Simulation summary

* cubic TiW(100) [bcc (100)] on top of tetragonal Sr$_4$As$_2$O(001): r2SCAN+rVV10 with HSE06 band edges (remark: this method failed a lab check: a barrier's change between two metals on one substrate) electron barrier height -0.03 eV, hole barrier height 1.78 eV
* R-3c Zr3O(11-23) on F-43m BeTe(110): r2SCAN+rVV10 (remark: this method failed a lab check: work of separation) work of interfacial separation 1.64 J m-2
* amorphous Y0.6La0.4O1.5 on 4H-SiC: r²SCAN (remark: a learned potential made the glass) ρ (insulator) 5.315 g/cm3, insulator's high-frequency relative permittivity ε$_∞$ 3.901
* amorphous SiO2/largely crystalline HfO2 with an oxide layer of 75% P and 25% Dy: r²SCAN (remark: a learned potential made the glass) threshold voltage shift ΔV$_{th}$ -0.463 V, additional thickness 3.539 Å, energy per cation relative to the crystalline oxide -0.771 eV
* Te solute in Co at 800 K: r²SCAN free energy of solute segregation to grain boundaries -1.029 eV, segregation energy at the most favourable site -1.197 eV, solute misfit volume 9.048 Å^3
* crystalline Ir3Zr on amorphous ZrO2 with 4.5 O/nm² between them: r²SCAN (remark: a learned potential made the glass) Φ$_m$,vac (separated metal slab) 4.774 eV, unrelaxed work of adhesion 4.655 J m-2
* amorphous Y0.9Hf0.1O1.55 on Ge: r2SCAN with hybrid band edges, after melting in r2SCAN (remark: this method failed its lab check) electron tunneling barrier 2.352 eV, hole tunneling barrier 2.776 eV
* amorphous HfSiO$_4$ covered by crystalline TaZrC$_2$, with 7 interfacial O atoms per nm²: r2SCAN with HSE06 band edges (remark: a learned potential made the glass; doubtful) hole barrier height 4.733 eV
* amorphous HfO$_2$ covered by largely disordered LuPd, with 4.5 interfacial O atoms per nm²: r²SCAN (remark: a learned potential made the glass; this method failed its lab check) metal gate effective work function 3.461 eV
* VS$_2$–GaTe monolayer interface: r2SCAN+rVV10 rigid work of separation 0.275 J m-2, monolayer–substrate separation 3.442 Å, work function Φ of the contact 5.671 eV, sheet-induced vacuum level shift -0.578 eV
* Si$_{1-x}$Ge$_x$ (x = 0.4375)/Si heterostructure on Ge(001): HSE06 + spin-orbit coupling electron barrier from the first layer into the second layer -0.378 eV, hole barrier from the first layer into the second layer 0.207 eV, calculated E$_g$(first layer) 0.640 eV, calculated E$_g$(second layer) 0.469 eV
* crystalline IrNb on amorphous Al2O3 with 2 O/nm² between them: r²SCAN (remark: a learned potential made the glass; this method failed its lab check) metal gate effective work function 4.554 eV